| formula | symmetry | functional | result | measured |
|---|---|---|---|---|
| NaBiRu2O6 | P4/mmm | MACE-MPA-0 (machine-learned potential) | Hill shear modulus 45.22 GPa; polycrystalline Young's modulus (Hill) 124.1 GPa; elastic modulus C11 218.7 GPa; elastic modulus C12 98.06 GPa; elastic modulus C13 150.5 GPa; elastic modulus C33 259.7 GPa | - |
| calcite-type AlBO3 | - | MACE-MPA-0 (machine-learned potential) | Hill shear modulus 128.2 GPa; polycrystalline Young's modulus (Hill) 321.0 GPa; elastic modulus C11 470.2 GPa; elastic modulus C12 150.6 GPa; elastic modulus C13 92.91 GPa; elastic modulus C33 357.4 GPa | - |
| PbSi4CGe4 | R3m | PET-MAD-S 1.6 (machine-learned potential) | Hill shear modulus 19.09 GPa; polycrystalline Young's modulus (Hill) 50.71 GPa; elastic modulus C11 115.2 GPa; elastic modulus C12 38.01 GPa; elastic modulus C13 23.39 GPa; elastic modulus C33 64.86 GPa | - |
| open-framework Si (Si24) | - | LDA | Hill shear modulus 47.27 GPa; polycrystalline Young's modulus (Hill) 119.5 GPa; Poisson's ratio (Hill) 0.263; HV (empirical estimate) 7.138 GPa; longitudinal sound speed in the polycrystalline material 8.187 km/s | Si (Fd-3m): shear modulus 68.9 GPa, Young's modulus 161 GPa (polycrystal, polysilicon), Poisson's ratio 0.28 (298 K), Knoop hardness 1100 kgf/mm² (298 K), longitudinal speed of sound 9.04 km/s |